subsurface H interstitial at the Si-terminated (112) surface of tetragonal WSi2, weakest-bound H at 9.7 atoms/nm² (8/cell), most stable subsurface site at depth ≤ 2.15 Å, others still adsorbed by rev-vdW-DF2 => vibrational wavenumber of H in the frozen host (lowest of its three modes) 544 1/cm, second lowest of the three H normal-mode frequencies in a rigid host 1108 1/cm, H local vibrational mode (LVM) frequency, highest of three, host frozen 1504 1/cm
single H atom inserted into amorphous Ta2N, 1.98, 2.00 and 2.00 Å from nearby tantalum atoms, at one cell's lowest-energy site by r2SCAN meta-GGA (remark: a learned potential made the glass) => vibrational frequency ν_min of H (lowest of 3 modes, fixed host) 965 1/cm, middle of the three H normal-mode frequencies in a rigid host 1203 1/cm, ν_max of the three H modes (host fixed) 1226 1/cm
H at a subsurface interstitial site of Pt(111), weakest-bound H at 14.8 atoms/nm² (7/cell), most stable subsurface site at depth ≤ 2.15 Å, others still adsorbed by rev-vdW-DF2 => vibrational wavenumber of H in the frozen host (lowest of its three modes) 654 1/cm, second lowest of the three H normal-mode frequencies in a rigid host 663 1/cm, H local vibrational mode (LVM) frequency, highest of three, host frozen 894 1/cm
subsurface interstitial H under the Ru(0001) surface, 1.7 H atoms/nm², most stable site up to 2.15 Å deep by rev-vdW-DF2 => vibrational wavenumber of H in the frozen host (lowest of its three modes) 694 1/cm, second lowest of the three H normal-mode frequencies in a rigid host 1107 1/cm, H local vibrational mode (LVM) frequency, highest of three, host frozen 1111 1/cm
hydrogen atom adsorbed on the Si termination of Mo3Si(110), 1.5 hydrogen atoms per square nanometre, energetically most favourable site by rev-vdW-DF2 => vibrational wavenumber of H in the frozen host (lowest of its three modes) 466 1/cm, second lowest of the three H normal-mode frequencies in a rigid host 483 1/cm, H local vibrational mode (LVM) frequency, highest of three, host frozen 1749 1/cm
an extra H atom in amorphous WSi2, in one cell, at the most stable site, with nearby atoms W 1.74, Si 2.11, Si 2.39 Å away by r2SCAN meta-GGA (remark: a learned potential made the glass) => vibrational frequency ν_min of H (lowest of 3 modes, fixed host) 566 1/cm, middle of the three H normal-mode frequencies in a rigid host 655 1/cm, ν_max of the three H modes (host fixed) 1804 1/cm
transition state of hydrogen in-diffusion at the (111) surface of copper, the most weakly bound atom of an adsorbed layer of 15.8 H atoms/nm² (8 per cell), with the others left on the surface, between its most stable site up to 2.15 Å deep and that 2.15 to 4.3 Å deep by rev-vdW-DF2 (remark: the saddle leads to a state with another adatom moved) => lower of the two H vibrational frequencies perpendicular to the path (host atoms fixed) 1247 1/cm, higher frequency of the two H modes orthogonal to the reaction coordinate in a rigid host 1318 1/cm
the transition state for diffusion of H into the Ir(111) surface, the most weakly bound atom of an adsorbed layer of 15.5 H atoms/nm² (9 per cell), with the others left on the surface, between its most stable site up to 2.15 Å deep and that 2.15 to 4.3 Å deep by rev-vdW-DF2 => lower of the two H vibrational frequencies perpendicular to the path (host atoms fixed) 1699 1/cm, higher frequency of the two H modes orthogonal to the reaction coordinate in a rigid host 1716 1/cm
transition state of hydrogen in-diffusion at the Al–Rh-terminated RhAl(110) surface, the most weakly bound atom of an adsorbed layer of 10.6 H atoms/nm² (8 per cell), with the others left on the surface, between its most stable site up to 2.15 Å deep and that 2.15 to 4.3 Å deep by rev-vdW-DF2 => lower of the two H vibrational frequencies perpendicular to the path (host atoms fixed) 1422 1/cm, higher frequency of the two H modes orthogonal to the reaction coordinate in a rigid host 1474 1/cm
atomic H on the stepped Mo(321) surface, weakest-bound H at 10.8 atoms/nm² (6/cell), most stable site, others still adsorbed by rev-vdW-DF2 => vibrational wavenumber of H in the frozen host (lowest of its three modes) 811 1/cm, second lowest of the three H normal-mode frequencies in a rigid host 887 1/cm, H local vibrational mode (LVM) frequency, highest of three, host frozen 1165 1/cm
subsurface hydrogen occupying an interstitial position in Al-terminated RuAl(100), weakest-bound H at 9.8 atoms/nm² (7/cell), most stable subsurface site at depth ≤ 2.15 Å, others still adsorbed by rev-vdW-DF2 => vibrational wavenumber of H in the frozen host (lowest of its three modes) 1010 1/cm, second lowest of the three H normal-mode frequencies in a rigid host 1160 1/cm, H local vibrational mode (LVM) frequency, highest of three, host frozen 1667 1/cm